First-principles data

At the r²SCAN level, Al₂Rh₃Ta (P4/mmm) shows a phonon energy at which the cumulative resistivity at 77 K reaches 50% of its total of 11 meV.
At the PBEsol+SOC level, Sr7Bi3O2 (I4/mmm) shows a phonon energy at which the cumulative resistivity at 77 K reaches 50% of its total of 8.3 meV.
At the r²SCAN level, RuSi (Immm) shows a phonon energy at which the cumulative resistivity at 77 K reaches 50% of its total of 20 meV.
At the r²SCAN level, Rh4AlSi3 (R3) shows a phonon energy at which the cumulative resistivity at 77 K reaches 50% of its total of 14 meV.